Q: What does PBEsol give for Ru: the Ru(0001) surface with 1 B and 2 C added, structure 954736?
A: The ΔE vs. initial structure is -1.36 eV.

Q: What does PBEsol give for Al2O3: α-Al2O3 with 1 F and 2 O added, in charge state −1, structure ab111d?
A: The ΔE vs. initial structure is 0.00 eV.

Task: estimate the PBEsol result for Si: silicon with 3 N added, in charge state +1, structure 8a02b5.
Answer: ΔE vs. initial structure -3.60 eV

Q: What does DFT-r2SCAN give for HfO2: monoclinic HfO2 with 1 O and 4 H added, in charge state +2, structure bfb0ff?
A: The ΔE vs. initial structure is -0.31 eV.

Task: estimate the PBEsol result for GaN: GaN with 1 C added and 2 N removed, in charge state −1, structure abd01a.
Answer: ΔE vs. initial structure -4.35 eV

Q: What does PBEsol give for MoS2: monolayer MoS2 with 1 Cl, 1 N and 1 H added, and 1 S removed, structure 10de3e?
A: The ΔE vs. initial structure is -5.56 eV.

Q: What does PBEsol give for SiC: 4H-SiC with 1 C and 1 N added, and 2 Si removed, structure 52bc2d?
A: The ΔE vs. initial structure is -0.21 eV.

Q: What does DFT-r2SCAN give for WS2: monolayer WS2 with 1 O and 2 H added, and 2 W removed, structure 4e6fdf?
A: The ΔE vs. initial structure is -1.82 eV.

Task: estimate the PBEsol result for AlN: AlN with 3 H added, in charge state +1, structure 4ab225.
Answer: ΔE vs. initial structure -0.75 eV

Task: estimate the PBEsol result for GaAs: GaAs with 1 B and 2 H added, and 1 Ga removed, in charge state −2, structure 62e543.
Answer: ΔE vs. initial structure 0.26 eV

Q: What does PBEsol give for ZrO2: monoclinic ZrO2 with 1 Cl, 1 Nb and 1 O added, and 1 Zr removed, structure bc0485?
A: The ΔE vs. initial structure is -0.21 eV.

Q: What does PBEsol give for InSe: monolayer InSe with 2 O and 1 H added, and 1 In and 1 Se removed, structure b2472d?
A: The ΔE vs. initial structure is -0.38 eV.

Task: estimate the DFT-r2SCAN result for CdTe: CdTe with 1 In and 1 P added, and 1 Cd and 2 Te removed, in charge state −2, structure c196c7.
Answer: ΔE vs. initial structure -0.44 eV

Task: estimate the DFT-r2SCAN result for Ge: the Ge(001) surface with 3 O and 2 H added, structure 20a9ef.
Answer: ΔE vs. initial structure -0.45 eV